{"formula": "Fe₈Rh₃Pd", "sg": "Immm", "xc": "r2SCAN", "density [g/cm³]": 9.20, "energy above the lowest-energy combination of other phases [meV/atom]": 38, "energy of cohesion [eV per atom]": 4.95, "N(EF) [per eV per atom]": 0.55}
{"formula": "TiS₂", "sg": "Pnma", "xc": "r2SCAN", "density [g/cm³]": 2.98, "energy of cohesion [eV per atom]": 4.96, "measured": "TiS2 (CdI2 type, P-3m1): density 3.242 g/cm³ (single crystal, measured density); TiS2 (P-3m1): cohesive energy 4.94 eV per atom (heats of formation)"}
{"formula": "Mn₃GaSiTe₆", "sg": "P31c", "xc": "r2SCAN", "density [g/cm³]": 5.55, "energy above the lowest-energy combination of other phases [meV/atom]": 72, "energy of cohesion [eV per atom]": 3.18, "N(EF) [per eV per atom]": 0.38}
{"formula": "LaNi2Ag3Sb4", "sg": "Pc", "case": "no spin", "xc": "r2SCAN+rVV10", "density [g/cm³]": 8.36, "energy of cohesion [eV per atom]": 3.86, "N(EF) [per eV per atom]": 0.346}
{"formula": "CaCuMgVSe₄", "sg": "Cmc2₁", "xc": "r2SCAN", "density [g/cm³]": 4.93, "energy above the lowest-energy combination of other phases [meV/atom]": 126, "energy of cohesion [eV per atom]": 4.01}
{"formula": "CaAl2TaS6", "sg": "P-1", "xc": "r2SCAN+rVV10", "density [g/cm³]": 3.56, "energy above the lowest-energy combination of other phases [meV/atom]": 43, "energy of cohesion [eV per atom]": 5.12}
{"formula": "NaLaFeTcO₆", "sg": "P2₁/m", "xc": "r2SCAN+U", "density [g/cm³]": 5.80, "energy above the lowest-energy combination of other phases [meV/atom]": 44, "N(EF) [per eV per atom]": 0.15}
{"formula": "BaSr₃Pt₅", "sg": "Amm2", "xc": "r2SCAN", "density [g/cm³]": 9.90, "energy above the lowest-energy combination of other phases [meV/atom]": 40, "energy of cohesion [eV per atom]": 4.86, "N(EF) [per eV per atom]": 0.36}
{"formula": "Fe₃O₄(OH)·2H₂O", "sg": "Cc", "xc": "r2SCAN+U+rVV10", "density [g/cm³]": 3.99, "energy above the lowest-energy combination of other phases [meV/atom]": 67}
{"formula": "SnMoO₅", "sg": "P1̄", "xc": "r2SCAN+rVV10", "density [g/cm³]": 5.77, "energy above the lowest-energy combination of other phases [meV/atom]": 25, "energy of cohesion [eV per atom]": 5.40}
{"formula": "LaMg₃InAs₄", "sg": "P6₃mc", "xc": "r2SCAN+rVV10", "density [g/cm³]": 4.46, "energy above the lowest-energy combination of other phases [meV/atom]": 32, "energy of cohesion [eV per atom]": 3.62}
{"formula": "Y₆Fe₃Ni", "sg": "Cm", "xc": "r2SCAN", "density [g/cm³]": 5.29, "energy above the lowest-energy combination of other phases [meV/atom]": 120, "energy of cohesion [eV per atom]": 4.31, "N(EF) [per eV per atom]": 0.78}
{"formula": "Nb₃InBi", "sg": "I4/mmm", "xc": "r2SCAN+rVV10", "density [g/cm³]": 9.86, "energy above the lowest-energy combination of other phases [meV/atom]": 143, "energy of cohesion [eV per atom]": 5.05, "N(EF) [per eV per atom]": 0.71}
{"formula": "Cs₃CdO₂(NO₃)", "sg": "P1̄", "xc": "r2SCAN", "density [g/cm³]": 4.46, "energy above the lowest-energy combination of other phases [meV/atom]": 29, "energy of cohesion [eV per atom]": 3.34}
{"formula": "NaCuHfS₃", "sg": "Cmcm", "xc": "r2SCAN", "density [g/cm³]": 5.18, "energy above the lowest-energy combination of other phases [meV/atom]": 7, "energy of cohesion [eV per atom]": 4.76}
{"formula": "FePdSnGeS₄", "sg": "Pc", "xc": "r2SCAN+rVV10", "density [g/cm³]": 5.11, "energy above the lowest-energy combination of other phases [meV/atom]": 128, "energy of cohesion [eV per atom]": 4.06}
{"formula": "Bi2Sb2Se3", "sg": "R-3m", "xc": "r2SCAN+D4", "density [g/cm³]": 7.09, "energy above the lowest-energy combination of other phases [meV/atom]": 5, "N(EF) [per eV per atom]": 0.06}
{"formula": "tetragonal SrC₂", "xc": "r2SCAN", "density [g/cm³]": 3.24, "energy of cohesion [eV per atom]": 5.81, "measured": "density 3.2 g/cm³ (tetragonal)"}
{"formula": "wurtzite-derived Mg2SbN3", "sg": "Cmc21", "xc": "r2SCAN", "density [g/cm³]": 4.35, "energy above the lowest-energy combination of other phases [meV/atom]": -14, "energy of cohesion [eV per atom]": 3.92}
{"formula": "PtHfIrO₆", "sg": "Pmn2₁", "xc": "r2SCAN", "density [g/cm³]": 10.82, "energy above the lowest-energy combination of other phases [meV/atom]": 29, "energy of cohesion [eV per atom]": 5.79, "N(EF) [per eV per atom]": 0.18}
{"formula": "ZnGa₂HfS₆", "sg": "C2", "xc": "r2SCAN+rVV10", "density [g/cm³]": 4.43, "energy above the lowest-energy combination of other phases [meV/atom]": 28, "energy of cohesion [eV per atom]": 4.43}
{"formula": "ThFe₂As₂", "sg": "I4/mmm", "case": "no spin", "xc": "r2SCAN", "density [g/cm³]": 9.87, "energy of cohesion [eV per atom]": 4.67, "N(EF) [per eV per atom]": 0.429}
{"formula": "Cr₂GeC MAX phase", "case": "no spin", "xc": "r2SCAN", "density [g/cm³]": 7.13, "energy of cohesion [eV per atom]": 4.55, "N(EF) [per eV per atom]": 0.846, "measured": "Cr2GeC (P63/mmc): density 6.88 g/cm³ (theoretical density from lattice parameters)"}
{"formula": "SrCoMnN₂", "sg": "P4₂/mmc", "xc": "r2SCAN", "density [g/cm³]": 6.06, "energy above the lowest-energy combination of other phases [meV/atom]": 282, "energy of cohesion [eV per atom]": 4.25, "N(EF) [per eV per atom]": 0.29}
{"formula": "Na2HfGeO5", "sg": "P21/c", "case": "no spin", "xc": "r2SCAN", "density [g/cm³]": 4.85, "energy of cohesion [eV per atom]": 5.46}
{"formula": "LaGa₃O₃", "sg": "P1̄", "xc": "r2SCAN", "density [g/cm³]": 5.67, "energy above the lowest-energy combination of other phases [meV/atom]": 74, "energy of cohesion [eV per atom]": 5.04, "N(EF) [per eV per atom]": 0.07}
{"formula": "MoNi₄P", "sg": "P6̄2m", "xc": "r2SCAN", "density [g/cm³]": 8.76, "energy above the lowest-energy combination of other phases [meV/atom]": 110, "energy of cohesion [eV per atom]": 4.81, "N(EF) [per eV per atom]": 0.87}
{"formula": "Si₃B₄", "sg": "P1̄", "xc": "r2SCAN", "density [g/cm³]": 2.34, "energy above the lowest-energy combination of other phases [meV/atom]": 107, "energy of cohesion [eV per atom]": 5.46, "N(EF) [per eV per atom]": 0.18}
{"formula": "BaPbLa₂Ni₂Ru₂O₁₂", "sg": "R3", "xc": "r2SCAN", "density [g/cm³]": 7.63, "energy of cohesion [eV per atom]": 5.51}
{"formula": "Sc₂C", "sg": "P3̄m1", "xc": "r2SCAN", "density [g/cm³]": 3.13, "energy above the lowest-energy combination of other phases [meV/atom]": 26, "energy of cohesion [eV per atom]": 5.78, "N(EF) [per eV per atom]": 0.44}
{"formula": "CoTiW₂S₆", "sg": "P312", "xc": "r2SCAN+rVV10", "density [g/cm³]": 6.39, "energy above the lowest-energy combination of other phases [meV/atom]": 74, "energy of cohesion [eV per atom]": 5.47, "N(EF) [per eV per atom]": 0.14}
{"formula": "SrScO", "sg": "P4/nmm", "xc": "r2SCAN", "density [g/cm³]": 3.09, "energy above the lowest-energy combination of other phases [meV/atom]": 62, "energy of cohesion [eV per atom]": 4.97, "N(EF) [per eV per atom]": 0.40}